Within HSE06 hybrid DFT, Si→Sb substitution at the TiSi(001)/Si(111) junction interface (1.95×10¹⁴/cm²) (remark: the contact is strongly strained; an idealized interface; the same calculation in r2SCAN failed its lab check) is found to have an energy relative to the main interface site (in place of Si, in the interior of Si) of 1.01 eV, an energy relative to the main interface site (in place of Si, in the third atomic layer of Si) of 0.73 eV, an energy relative to the main interface site (in place of Si, in the first atomic layer of Si) of 0.00 eV and an energy relative to the main interface site (in place of Si, in the interior of TiSi) of 1.06 eV.